DFT results

* monoclinic Zr2CuAs(11-2) [No. 11]: r²SCAN work function 3.88 eV
* Ag7Ga5 [C2/m]: PBEsol density 9.25 g/cm³, energy above competing phases 24 meV/atom, states at Fermi level 0.28 per eV per atom
* monoclinic Ag2ZnSnSeS3 [No. 8]: r²SCAN electronic permittivity by r2SCAN 7.41
* trigonal MgCdTeS [No. 156]: r2SCAN+rVV10 shear modulus 16 GPa, Young's modulus 42 GPa
* Sr3Ge2Se7 [P21/c]: r2SCAN+rVV10 density 4.81 g/cm³, energy above competing phases 6 meV/atom, cohesive energy 4.09 eV/atom
* rutile FeF2: r²SCAN calculated band gap 1.28 eV
* monoclinic ordered BiTe0.5S2.5(100) [No. 11]: r2SCAN+rVV10 ionization energy 5.73 eV
* orthorhombic ScSe3 [No. 63]: vdW-DF-cx density 5.64 g/cm³, energy above competing phases 11 meV/atom, states at Fermi level 0.18 per eV per atom
* Ca5Ge3O11 [P-1], Ga on Ge's site: the study of a defect (r2SCAN, against HSE06's band edges, with one trapped carrier's self-interaction removed) defect's formation energy in mid-gap, under the growth that favours it 0.98 eV
* triclinic Ti7W(CO3)16(-111) [No. 2]: r²SCAN surface energy 0.51 J/m2
* MgPt5 [Cmmm], (131) surface: r²SCAN work function 5.17 eV
* monoclinic TiNbSbO6 [No. 9]: HSE06 calculated least direct gap 3.51 eV, calculated band gap with spin-orbit coupling 3.48 eV, density 5.37 g/cm³, energy above competing phases 19 meV/atom